First-principles data

When triclinic LaNiO4 in P-1 is calculated with r2SCAN+U shifted to the HSE06 gap, the zero-frequency electronic refractive index is 2.22, the high-frequency dielectric constant is 4.91, the refractive index at a wavelength of 589 nm is 2.38, the birefringence Δn at long wavelengths is 0.372, the Δn(589 nm) is 0.551 and the direct absorption edge (α = 1 μm⁻¹) is 2.71 eV. When monoclinic CrRbP2Se3S4 in C2 is calculated with r2SCAN+rVV10 shifted to the HSE06 gap, the zero-frequency electronic refractive index is 2.36, the high-frequency dielectric constant is 5.56, the refractive index at a wavelength of 589 nm is 2.52, the birefringence Δn at long wavelengths is 0.218, the Δn(589 nm) is 0.298 and the Abbe number Vd is 9.5. When rhombohedral CrAgSe2 in R3m is calculated with r2SCAN shifted to the HSE06 gap, the zero-frequency electronic refractive index is 3.15, the high-frequency dielectric constant is 9.89, the refractive index at a wavelength of 589 nm is 4.12, the birefringence Δn at long wavelengths is 0.018, the Δn(589 nm) is 0.082 and the direct absorption edge (α = 1 μm⁻¹) is 1.92 eV. When tetragonal Ag3KCl4 in I-42m is calculated with r2SCAN+rVV10 shifted to the HSE06 gap, the zero-frequency electronic refractive index is 1.92, the high-frequency dielectric constant is 3.70, the refractive index at a wavelength of 589 nm is 1.98, the birefringence Δn at long wavelengths is 0.146, the Δn(589 nm) is 0.167 and the direct absorption edge (α = 1 μm⁻¹) is 3.31 eV. We ran r2SCAN shifted to the HSE06 gap on monoclinic Cs2H6TeO6Cl2 in P21/c and found that its zero-frequency electronic refractive index is 1.63, its high-frequency dielectric constant is 2.65, its refractive index at a wavelength of 589 nm is 1.65, its birefringence Δn at long wavelengths is 0.011, its Δn(589 nm) is 0.011 and its Abbe number Vd is 51. We ran r2SCAN+rVV10 shifted to the HSE06 gap on KSeCN in P21/c and found that its zero-frequency electronic refractive index is 1.80, its high-frequency dielectric constant is 3.26, its refractive index at a wavelength of 589 nm is 1.85, its birefringence Δn at long wavelengths is 0.315, its Δn(589 nm) is 0.354 and its Abbe number Vd is 23. We ran r2SCAN+rVV10 shifted to the HSE06 gap on monoclinic TlNa3K2Br6 in C2/m and found that its zero-frequency electronic refractive index is 1.77, its high-frequency dielectric constant is 3.14, its refractive index at a wavelength of 589 nm is 1.81, its birefringence Δn at long wavelengths is 0.025, its Δn(589 nm) is 0.029 and its Abbe number Vd is 26. We ran r2SCAN+rVV10 shifted to the HSE06 gap on monoclinic SnZnSbAs in Cc and found that its zero-frequency electronic refractive index is 3.81, its high-frequency dielectric constant is 14.5, its refractive index at a wavelength of 589 nm is 4.42, its birefringence Δn at long wavelengths is 0.338, its Δn(589 nm) is 0.930 and its direct absorption edge (α = 1 μm⁻¹) is 0.68 eV. When TaIrCuGa in F-43m is calculated with r2SCAN shifted to the HSE06 gap, the zero-frequency electronic refractive index is 4.60, the high-frequency dielectric constant is 21.2, the refractive index at a wavelength of 589 nm is 5.34, the direct absorption edge (α = 1 μm⁻¹) is 1.76 eV, the calculated E_onset − Eg is 0.80 eV and the direct absorption edge (α = 10 μm⁻¹) is 1.78 eV. We ran r2SCAN+rVV10 shifted to the HSE06 gap on Ag3NbBr2Cl6 in C2/m and found that its zero-frequency electronic refractive index is 2.46, its high-frequency dielectric constant is 6.05, its refractive index at a wavelength of 589 nm is 2.28, its birefringence Δn at long wavelengths is 0.413, its Δn(589 nm) is 0.220 and its direct absorption edge (α = 1 μm⁻¹) is 1.63 eV. We ran r2SCAN+rVV10 shifted to the HSE06 gap on orthorhombic C18H14N2O5 in Cmc21 and found that its zero-frequency electronic refractive index is 1.86, its high-frequency dielectric constant is 3.47, its refractive index at a wavelength of 589 nm is 1.96, its birefringence Δn at long wavelengths is 0.569, its Δn(589 nm) is 0.737 and its Abbe number Vd is 9.7. We ran r2SCAN shifted to the HSE06 gap + SOC on orthorhombic SnPbMg2Rb4 in Amm2 and found that its zero-frequency electronic refractive index is 3.48, its high-frequency dielectric constant is 12.1, its refractive index at a wavelength of 589 nm is 2.80, its birefringence Δn at long wavelengths is 0.626, its Δn(589 nm) is 1.180 and its direct absorption edge (α = 1 μm⁻¹) is 0.63 eV. When monoclinic In2ErSmSe4 in P2/m is calculated with r2SCAN+rVV10 shifted to the HSE06 gap, the zero-frequency electronic refractive index is 2.92, the high-frequency dielectric constant is 8.52, the refractive index at a wavelength of 589 nm is 3.37, the birefringence Δn at long wavelengths is 0.170, the Δn(589 nm) is 0.368 and the direct absorption edge (α = 1 μm⁻¹) is 2.11 eV. We ran r2SCAN shifted to the HSE06 gap on tetragonal Zn2Cu10Sb4S13 in I-42m and found that its zero-frequency electronic refractive index is 3.03, its high-frequency dielectric constant is 9.18, its refractive index at a wavelength of 589 nm is 3.56, its birefringence Δn at long wavelengths is 0.073, its Δn(589 nm) is 0.173 and its direct absorption edge (α = 1 μm⁻¹) is 1.70 eV. We ran r2SCAN shifted to the HSE06 gap on tetragonal PuCaNa2F8 in I-4m2 and found that its zero-frequency electronic refractive index is 1.50, its high-frequency dielectric constant is 2.25, its refractive index at a wavelength of 589 nm is 1.51, its birefringence Δn at long wavelengths is 0.011, its Δn(589 nm) is 0.012 and its Abbe number Vd is 67. We ran r2SCAN+rVV10 shifted to the HSE06 gap on C14H11NO2 in P-1 and found that its zero-frequency electronic refractive index is 1.79, its high-frequency dielectric constant is 3.20, its refractive index at a wavelength of 589 nm is 1.84, its birefringence Δn at long wavelengths is 0.122, its Δn(589 nm) is 0.124 and its Abbe number Vd is 21.